Calculations on ReFe5Ni intermetallic [#160] with GGA-PBEsol yield a D(E) averaged from about 0.2 eV below to about 0.2 eV above E_F of 1.338 states/eV per atom, a spin polarization P close to the Fermi level of -2.32 % and a highest spin magnetic moment among all atomic sites of 2.462 μ_B.
Calculations on Co3Ga intermetallic [#221] ((001) plane strained biaxially by +2%, remaining dimensions unchanged) with SevenNet-l3i5 (machine-learned potential) yield a strain energy E_s of 8.470 meV per atom and a mean in-plane stress σ_∥ (positive = tensile) of 5.613 GPa.